Simulation summary

Compound & Symmetry & System & Theory & Surface energy per unit area [J m-2] \\
\hline
Cr2 Mn2 Mo1 & I4/mmm & (118)-oriented surface & r2SCAN+rVV10 & 2.70 \\
Nb3CrMn2AlSi2 & Amm2 & (131) surface & r2SCAN meta-GGA & 2.09 \\